gaseous Rh(NH3)⁺, triplet, cation of: amminerhodium | ωB97M-V//ωB97X-D3(BJ) (remark: the singlet is spin-contaminated, so the true gap is probably about twice this) | electronic energy of the singlet relative to the triplet 0.27 eV